[HSE06 on r2SCAN geometries] Si (Fd-3m, #227), ordered alloy formed by replacing 1 out of every 16 Si atoms with Ti, F-43m Si₁₅Ti cell, zero net charge, (111)[11-2] shear deformation with all other strains free to relax (remark: the structure may change to another form before the highest stress; on a coarse k-mesh that may miss the band edges): HOMO–LUMO gap at the maximum r2SCAN stress (zero if the dopant introduces carriers) = 0.19 eV